First-principles data

Compound & System & Method & Remark & Activation barrier from the adsorbed reactant [eV] \\
\hline
*MoO(OH) → *MoO$_{2}$ + *H over Mo(110) & - & rev-vdW-DF2 & this method missed its lab check & 0.64 \\
reaction Ru(Me-amd)2(CO)2* → Ru(Me-amd)2(CO)* + CO* on Ru(0001) precovered with 12.6 Si per nm² & 1.59 nm² cell, Me-amd: N,N'-dimethylacetamidinate & r2SCAN+rVV10//rev-vdW-DF2 & the same calculation in rev-vdW-DF2 missed its lab check on clean surfaces' barriers; the surface itself rearranges; an adsorbed state may be short-lived; the layer has a lower arrangement that the search missed; the layer rearranges into a lower form than its reference; the search may have missed a lower arrangement of the layer; DFT didn't follow the whole path & 0.22 \\